Simulation summary

1. AsIn4P3 [P-43m, no. 215]: r2SCAN + spin-orbit coupling (remark: The undoped crystal's own electrons and holes change the coefficient by 10 μV/K or more up to 10¹⁸ per cm³ at 900 K, and the second set's often at heavier doping and lower temperature too. Those values hang on the gap, and on giving electrons and holes the same relaxation time. r2SCAN usually makes a gap too narrow. HSE06 gives these bands a gap of 1.10 eV) equilibrium electron-hole pair density of the undoped crystal at 600 K 4.6e+15 per cm³, equilibrium electron-hole pair density of the undoped crystal at 900 K 1.2e+17 per cm³
2. phosphorus [P-3m1, no. 164]: HSE06 + spin-orbit coupling equilibrium electron-hole pair density of the undoped crystal at 600 K 5.1e+16 per cm³, equilibrium electron-hole pair density of the undoped crystal at 900 K 1.2e+18 per cm³
3. Bi2S2Se [Immm, no. 71]: r2SCAN + spin-orbit coupling (remark: The undoped crystal's own electrons and holes change the coefficient by 10 μV/K or more up to 10¹⁹ per cm³ at 600 K and up to 10²⁰ at 900 K, and the second set's often at heavier doping and lower temperature too. Those values, of which some even have their sign reversed, hang on the gap, and on giving electrons and holes the same relaxation time. r2SCAN usually makes a gap too narrow. HSE06 gives these bands a gap of 0.41 eV) equilibrium electron-hole pair density of the undoped crystal at 300 K 1.8e+16 per cm³, equilibrium electron-hole pair density of the undoped crystal at 600 K 1.8e+18 per cm³, equilibrium electron-hole pair density of the undoped crystal at 900 K 1.3e+19 per cm³
4. Cu2C3N3H3I2 [Cmc2_1, no. 36]: r2SCAN + spin-orbit coupling (remark: The undoped crystal's own electrons and holes change the coefficient by 10 μV/K or more up to 10¹⁹ per cm³ at 900 K, and the second set's often at heavier doping and lower temperature too. Those values hang on the gap, and on giving electrons and holes the same relaxation time. r2SCAN usually makes a gap too narrow. HSE06 gives these bands a gap of 2.00 eV) equilibrium electron-hole pair density of the undoped crystal at 600 K 2.7e+16 per cm³, equilibrium electron-hole pair density of the undoped crystal at 900 K 1.5e+18 per cm³
5. Cd5Te4S [R3m]: HSE06 + spin-orbit coupling equilibrium electron-hole pair density of the undoped crystal at 600 K 2.7e+15 per cm³, equilibrium electron-hole pair density of the undoped crystal at 900 K 8.6e+16 per cm³
6. Hg2MgTe3 [Cc, no. 9]: r2SCAN + spin-orbit coupling (remark: The undoped crystal's own electrons and holes change the coefficient by 10 μV/K or more up to 10¹⁸ per cm³ at 600 K and up to 10¹⁹ at 900 K, and the second set's often at heavier doping and lower temperature too. Those values, of which some even have their sign reversed, hang on the gap, and on giving electrons and holes the same relaxation time. r2SCAN usually makes a gap too narrow. HSE06 gives these bands a gap of 0.77 eV) equilibrium electron-hole pair density of the undoped crystal at 300 K 3.7e+14 per cm³, equilibrium electron-hole pair density of the undoped crystal at 600 K 1e+17 per cm³, equilibrium electron-hole pair density of the undoped crystal at 900 K 9.1e+17 per cm³
7. As2CaIn2 [R-3m, no. 166]: r2SCAN + spin-orbit coupling (remark: The undoped crystal's own electrons and holes change the coefficient by 10 μV/K or more up to 10¹⁸ per cm³ at 600 K and up to 10¹⁹ at 900 K, and the second set's often at heavier doping and lower temperature too. Those values hang on the gap, and on giving electrons and holes the same relaxation time. r2SCAN usually makes a gap too narrow. HSE06 gives these bands a gap of 0.45 eV) equilibrium electron-hole pair density of the undoped crystal at 300 K 3.5e+15 per cm³, equilibrium electron-hole pair density of the undoped crystal at 600 K 2.9e+17 per cm³, equilibrium electron-hole pair density of the undoped crystal at 900 K 2.2e+18 per cm³
8. As3Cd2I [C2/c, no. 15]: HSE06 + spin-orbit coupling equilibrium electron-hole pair density of the undoped crystal at 900 K 1.1e+16 per cm³
9. B2S4Sn [Cccm, no. 66]: r2SCAN + spin-orbit coupling equilibrium electron-hole pair density of the undoped crystal at 900 K 2.7e+15 per cm³
10. 2H-molybdenum disulfide [P6_3/mmc, no. 194]: r2SCAN + spin-orbit coupling (remark: The undoped crystal's own electrons and holes change the coefficient by 10 μV/K or more up to 10¹⁸ per cm³ at 900 K, and the second set's often at heavier doping and lower temperature too. Those values hang on the gap, and on giving electrons and holes the same relaxation time. r2SCAN usually makes a gap too narrow. HSE06 gives these bands a gap of 1.42 eV) equilibrium electron-hole pair density of the undoped crystal at 600 K 6.3e+15 per cm³, equilibrium electron-hole pair density of the undoped crystal at 900 K 3.5e+17 per cm³
11. SnNS [P21/c]: HSE06 + spin-orbit coupling equilibrium electron-hole pair density of the undoped crystal at 900 K 9.3e+14 per cm³
12. SrGaAsO [P63mc]: r2SCAN + spin-orbit coupling equilibrium electron-hole pair density of the undoped crystal at 900 K 8.6e+14 per cm³
13. InScSe2 [R3m, no. 160]: HSE06 + spin-orbit coupling equilibrium electron-hole pair density of the undoped crystal at 300 K 1e+16 per cm³, equilibrium electron-hole pair density of the undoped crystal at 600 K 1e+18 per cm³, equilibrium electron-hole pair density of the undoped crystal at 900 K 6.9e+18 per cm³
14. Ag2GeS4Sr [I222, no. 23]: r2SCAN + spin-orbit coupling (remark: The undoped crystal's own electrons and holes change the coefficient by 10 μV/K or more up to 10¹⁸ per cm³ at 900 K, and the second set's often at heavier doping and lower temperature too. Those values hang on the gap, and on giving electrons and holes the same relaxation time. r2SCAN usually makes a gap too narrow. HSE06 gives these bands a gap of 1.41 eV) equilibrium electron-hole pair density of the undoped crystal at 600 K 5.1e+15 per cm³, equilibrium electron-hole pair density of the undoped crystal at 900 K 1.6e+17 per cm³
15. Ba3N2OZn [P4/mmm, no. 123]: r2SCAN + spin-orbit coupling (remark: The undoped crystal's own electrons and holes change the coefficient by 10 μV/K or more up to 10¹⁸ per cm³ at 600 K and up to 10¹⁹ at 900 K, and the second set's often at heavier doping and lower temperature too. Those values, of which some even have their sign reversed, hang on the gap, and on giving electrons and holes the same relaxation time. r2SCAN usually makes a gap too narrow. HSE06 gives these bands a gap of 1.21 eV) equilibrium electron-hole pair density of the undoped crystal at 300 K 2.5e+14 per cm³, equilibrium electron-hole pair density of the undoped crystal at 600 K 3.2e+17 per cm³, equilibrium electron-hole pair density of the undoped crystal at 900 K 4.8e+18 per cm³
16. AsKZn [P6_3/mmc, no. 194]: r2SCAN + spin-orbit coupling (remark: The undoped crystal's own electrons and holes change the coefficient by 10 μV/K or more up to 10¹⁸ per cm³ at 900 K, and the second set's often at heavier doping and lower temperature too. Those values hang on the gap, and on giving electrons and holes the same relaxation time. r2SCAN usually makes a gap too narrow. HSE06 gives these bands a gap of 1.15 eV) equilibrium electron-hole pair density of the undoped crystal at 600 K 3.3e+15 per cm³, equilibrium electron-hole pair density of the undoped crystal at 900 K 1.1e+17 per cm³